Calculated properties

formula; method; remark; ρ [g/cm³]; Young's modulus of elasticity [GPa]; average cation coordination; mean bond length [angstrom]; formation energy [eV/atom]
amorphous (Al0.53B0.47)2O3; r2SCAN+rVV10; a learned potential made the glass; 2.643; 98.194; 3.925; 1.661; -2.880